Calculated properties

amorphous InGaZnO4 of low density (4.75 g/cm³), O vacancy (charge +1; the missing O was bonded to 2 In, 1 Ga and 1 Zn; nearest metals Ga at 1.9 Å, Zn at 2.4 Å, In at 2.7 Å, In at 2.8 Å and Zn at 3.4 Å) by HSE (remark: not checked against measurements; a learned potential made the glass) → energy of charge state q minus the mean energy of states q−1 and q+1 (q is never stable when positive) 0.39 eV